KNaSe (P4/nmm, tetragonal) by r2SCAN -> E_f -1.31 eV atom⁻¹
Ca3CuN2O (P4/mmm, tetragonal), +2% strain applied along the [001] axis by r2SCAN -> lattice parameter a 3.476 Å, unit-cell edge length c 8.701 Å, mass per unit volume 3.597 g/cm^3, average nearest-neighbor distance ⟨dNN⟩ 2.146 Å, minimum distance from Ca to its nearest neighbors 2.380 Å, longest center-to-vertex distance in the Ca coordination polyhedron 2.542 Å
Y2Ni4AlSi3 (P-4m2, tetragonal) by BEEF-vdW -> average volume per atom 15.3 A^3/atom
Ba2CoAgN2 (Pmmm, orthorhombic) by MACE-MPA-0 (machine-learned potential) -> isotropic shear modulus μ (Hill approximation) 22.48 GPa, Young's modulus (Voigt–Reuss–Hill average) 59.34 GPa, highest Γ-point phonon frequency of the simulation cell 674.1 1/cm, νH 0.320, polycrystalline longitudinal sound velocity 3.693 km/s, polycrystalline transverse sound velocity 1.902 km/s
HgSn3TeSe3 (Amm2, orthorhombic) by PBEsol -> average DOS within approximately ±0.2 eV of the Fermi level 0.263 states/eV per atom
BSc3Al3Sb7 (R3m), on the lattice of BGa3Al3Sb7 by PBEsol (remark: doubtful: the gap is so narrow that the bands may be crossed or inverted) -> calculated Eg (direct) 0.065 eV
BeAl2P2 (P6_3/mmc, hexagonal) by r2SCAN+D3(BJ) -> average DOS within approximately ±0.2 eV of the Fermi level 0.071 states/eV per atom
Fe4Ir2GaSn (P-4m2, tetragonal) by PBEsol (remark: without LO-TO splitting) -> ω_max(Γ) 257 1/cm
MnFe3PtNi (Pmm2, orthorhombic), P = 2.5 GPa by PBEsol (remark: doubtful) -> lattice parameter a 2.550 Å, lattice parameter b 3.571 Å, unit-cell edge length c 7.593 Å, mass per unit volume 11.44 g/cm^3, average nearest-neighbor distance ⟨dNN⟩ 2.439 Å, minimum distance from Pt to its nearest neighbors 2.550 Å
MnReIr8 (P4/m, tetragonal), spiral order, spins rotating in 120° steps by HSE06 (remark: doubtful) -> E − E(FM start) 15.14 meV per Mn atom
Hf5Mn4Cu (P4/mmm, tetragonal) by r2SCAN (remark: doubtful) -> lowest zone-center optical phonon frequency (negative if imaginary) 32.68 1/cm
Mn4SnSe8 (R-3m, rhombohedral), ferromagnetically ordered by PBEsol -> average volume per atom 22.5 A^3/atom
Ba3SrTaNbO9 (P3m1, trigonal), +3% biaxial strain parallel to (0001) by GW (G₀W₀@HSE06) -> calculated Eg (direct) 5.107 eV
ordered Sn2Ge0.5Si0.5C (Pm, monoclinic), +3% strain applied along the [100] axis by r2SCAN -> lattice parameter a 6.635 Å, lattice parameter b 3.909 Å, unit-cell edge length c 7.029 Å, mass per unit volume 5.461 g/cm^3, average nearest-neighbor distance ⟨dNN⟩ 2.148 Å, minimum distance from Sn to its nearest neighbors 2.293 Å
PbCdSe2 (C2/m) by PBEsol -> average volume per atom 25.3 A^3/atom
SrSb4O6Br2 (I4/mmm, tetragonal) by HISS+SOC -> calculated bandgap energy 1.56 eV
Cu3BS4 (I-42m, tetragonal) by HSE06 -> calculated bandgap energy 0.00 eV
ordered PbGe0.5Si0.5 (R3m, rhombohedral) by PET-MAD-S 1.6 (machine-learned potential) -> average volume per atom 31.1 A^3/atom
BaCuZn3 (Pm-3m), on the lattice of BaPtZn3 by MACE-MPA-0 (machine-learned potential) -> isotropic shear modulus μ (Hill approximation) 18.16 GPa, Young's modulus (Voigt–Reuss–Hill average) 45.63 GPa, second-order elastic constant C11 78.19 GPa, second-order elastic constant C12 7.73 GPa, second-order elastic constant C44 11.26 GPa, νH 0.256
BaSr3Pd (I4mm, tetragonal) by HSE06 (remark: without LO-TO splitting) -> ω_max(Γ) 124 1/cm
HfSi6CGe6 (Cm) by HSE06 (remark: doubtful: it includes the strain energy of another functional's geometry) -> E_f 0.23 eV atom⁻¹
BaLi2HfSe4 (I-42m) by PBEsol -> low-frequency dielectric constant 10.3
TaSn2SSe5 (P3m1, trigonal) by rev-vdW-DF2 -> E_f -0.48 eV atom⁻¹
B2 LuZn (Pm-3m) by r2SCAN -> average DOS within approximately ±0.2 eV of the Fermi level 0.655 states/eV per atom, mean Fermi velocity ⟨vF⟩ 5.243 10⁵ m/s
NaScSe2 (P3m1), on the lattice of CuScSe2 by r2SCAN -> electron effective mass 1.20 m_e
ordered HfSe1.25S0.75 (Pm, monoclinic) by HSE06+D3(BJ) -> calculated Eg (direct) 1.081 eV
ordered MgHf0.5Zr0.5RhGa (P-4m2, tetragonal) by r2SCAN -> average DOS within approximately ±0.2 eV of the Fermi level 0.501 states/eV per atom
BaAg2SiS3Se (Cmm2, orthorhombic) by WC -> direction-averaged hole mass mh (harmonic mean) 0.424 m_e
Hf2GaSi2 (Immm, orthorhombic) by PET-OMat-S (machine-learned potential) (remark: without LO-TO splitting) -> ω_max(Γ) 446 1/cm
ordered ZrS0.5Se1.5 (Cm, monoclinic) by rVV10 (remark: doubtful: it relaxed to a cell whose proportions differ from the given one's by over 8%) -> K0 82 GPa
Zn3InAlSe6 (R3, rhombohedral) by B3LYP -> calculated Eg (direct) 2.595 eV, median optical transition energy E_med 6.619 eV
Gd3S2F4 (I4/mmm, tetragonal), -1.5% strain applied along the [001] axis by HSE06 -> average DOS within approximately ±0.2 eV of the Fermi level 0.172 states/eV per atom, spin polarisation of the electronic states near the Fermi level 56.84 %, maximum site-projected spin moment 7.027 Bohr magnetons, energy difference ΔE with respect to the unstrained lattice 1.341 meV per atom, uniaxial tensile stress (negative in compression) -1.801 GPa